Simulation summary

optB88-vdW predicts that AsTe2 in P21 has a density of states within about 0.4 eV of the Fermi level of 0.264 states/eV per atom.
HSE06+D3(BJ) gives In3AlS6 in Cm ([100]–[010] shear strain: +1.2%) (remark: doubtful: the cells may differ in a second way, such as a distortion that only some of them made, so their differences needn't come from the stated change) a lowest optical phonon at the zone centre (negative if imaginary) of 24.17 cm⁻¹.